{"formula": "indium phosphide/HgZnSe (43.75% Hg) heterostructure grown on InP(110)", "xc": "HSE06+SOC", "remark": "this method failed a lab check: barrier for electrons", "electron barrier from the first layer into the second [eV]": -0.473}
{"formula": "vertical WSi2N4/Mo0.25W0.75Se2 heterostructure of monolayers", "xc": "HSE06 with r2SCAN's spin-orbit shift", "theoretical lower sheet's gap [eV]": 1.741, "theoretical upper sheet's gap [eV]": 2.730}
{"formula": "HfRu contact on 3C-SiC(110)", "xc": "r2SCAN", "interface energy [J/m²]": 1.52}
{"formula": "Bi substituting for Ge or Si at the NiSi0.5Ge0.5(10-1)/Si0.5Ge0.5(111) interface", "case": "1.88×10¹⁴ cm⁻²", "xc": "r2SCAN", "remark": "an idealized interface; this method failed its lab check", "segregation energy (from the interior of Si0.5Ge0.5) [eV]": -1.03, "segregation energy (from the interior of NiSi0.5Ge0.5) [eV]": -1.00, "partition energy (inside NiSi0.5Ge0.5 less inside Si0.5Ge0.5) [eV]": -0.03, "shift of the electron barrier (doped less clean) [eV]": -0.05}
{"formula": "Cmc21 SrBi2Ta2O9(110) on P63/mmc WS2(0001)", "xc": "r2SCAN+rVV10", "work of separation [J/m²]": 0.32, "shortest distance across [Å]": 2.75, "interface dipole [eV]": 0.18}
{"formula": "Pm-3m NdB6(111) on P4/nmm LaOF(100)", "xc": "r2SCAN+rVV10 with HSE06 band edges", "remark": "this method failed a lab check: a barrier's change between two metals on one substrate; 4f levels left out", "electron barrier [eV]": 2.72, "hole barrier [eV]": 3.67}
{"formula": "Ir(111) on LaAlO3(11−20) (rhombohedral perovskite structure)", "xc": "r2SCAN+rVV10", "spacing [Å]": 2.03}
{"formula": "largely disordered BeSc on amorphous Al2O3 with 2 O/nm² between them", "xc": "r2SCAN", "remark": "a learned potential made the glass", "work function of the parted electrode [eV]": 3.235, "unrelaxed work of separation [J/m²]": 3.625}
{"formula": "ZrNi3 on Si(111)", "xc": "r2SCAN with HSE06 band edges", "remark": "this method failed its lab check", "electron barrier [eV]": 0.45, "hole barrier [eV]": 0.67}
{"formula": "P-3m1 NiTe2(0001) on Fm-3m Rb2PtCl6(111)", "xc": "r2SCAN+rVV10", "shortest distance across [Å]": 3.56, "interface dipole [eV]": -0.14}
{"formula": "bismuth substituted for nitrogen at the interface of AlN grown on GaN(0001)", "case": "2.85×10¹⁴ cm⁻²", "xc": "HSE06", "segregation energy (from the interior of GaN) [eV]": 0.01, "segregation energy (from the interior of AlN) [eV]": -1.85, "partition energy (inside AlN less inside GaN) [eV]": 1.85}
{"formula": "Co2FeAl(111) [Fm-3m]/lead(111) [Fm-3m]", "xc": "r2SCAN+rVV10", "work of separation [J/m²]": 2.45, "shortest distance across [Å]": 2.60, "contact potential [eV]": 0.42}
{"formula": "P-4m2 CdZnTe2(100) [zincblende (110)] on Pnma SnSe(100)", "xc": "r2SCAN+rVV10 with HSE06 band edges", "valence offset (film less substrate) [eV]": -0.21, "conduction offset (film less substrate) [eV]": 0.33}
{"formula": "β-Ga2O3/β-Al1.5In0.5O3 on β-Ga2O3(001)", "xc": "a dielectric-dependent hybrid+SOC", "remark": "this method failed a lab check: barrier for holes", "hole barrier from the first layer into the second [eV]": 0.254}
{"formula": "Mn3Pt/a-HfSiO4", "xc": "r2SCAN with HSE06 band edges", "remark": "a learned potential made the glass; doubtful", "hole barrier [eV]": 4.33}
{"formula": "a-Sc2O3 gate dielectric on tungsten disulfide monolayer", "xc": "r2SCAN with hybrid band edges", "remark": "a learned potential made the glass; this method failed its lab check", "electron barrier [eV]": 2.327, "hole barrier [eV]": 1.36}